Computed values

BiTaTe4 (Pmn21), (100) surface, 3.9 Å film; PBEsol; electron affinity χ 3.71 eV
trigonal ordered Ga0.75Al0.25N (P3m1, trigonal), (11-20) slab, slab thickness = 7.9 Å; HSE06@PBE; electron affinity χ 3.43 eV
AlAs, (110) slab, slab thickness = 10.1 Å; PBEsol; electron affinity χ 4.66 eV [experimental value: AlAs (zincblende, F-43m): electron affinity = 3.5 eV (298 K)]
rhombohedral MgHgSeTe (R3m, rhombohedral), (11-20) slab, slab thickness = 8.9 Å; r2SCAN; electron affinity χ 3.90 eV
tetragonal NaLuO2 (I4_1/amd, tetragonal), (001) slab, slab thickness = 5.0 Å; PBE; electron affinity χ 1.78 eV
chalcopyrite AgGaSe2 (I-42d), (110) surface, 4.2 Å film; LDA; electron affinity χ 3.91 eV
monoclinic SnPtSe4 (P2/m, monoclinic), 2D sheet, layer count 1; rev-vdW-DF2; electron affinity χ 4.79 eV
trigonal Mg2ZnO3 (P-3m1, trigonal), (10-10) slab, slab thickness = 7.8 Å; PBEsol; electron affinity χ 3.95 eV